{"formula": "near-interface In_Hf in an a-HfO2/a-In3GaZn2O8 stack", "case": "2.1 Å into the amorphous HfO2 from interface 1, at a site bonded to 8 O", "xc": "TASK", "remark": "one site in one model; shallow levels aren't counted", "equilibrium charge state over the entire bandgap of amorphous In3GaZn2O8 [e]": -1}